Calculated properties

1. coincidence interface of Rh(111) with Ti(0001), matched at 16:13 surface cells, rotated by 13.9°, Ti strained by 1.6% and 1.6%: RPBE (remark: not checked against measurements; an idealized interface) work of cleaving inside the Rh, leaving its interfacial layer attached 2.50 J/m²
2. the coincidence interface of Rh(111) with Al-terminated α-Al2O3(0001), matched at 3:1 surface cells, rotated by 30°, Al2O3 strained by -2.2% and -2.2%: DFT-r2SCAN (remark: not checked against measurements; an idealized interface) work of cleaving inside the Rh, leaving its interfacial layer attached 4.58 J/m²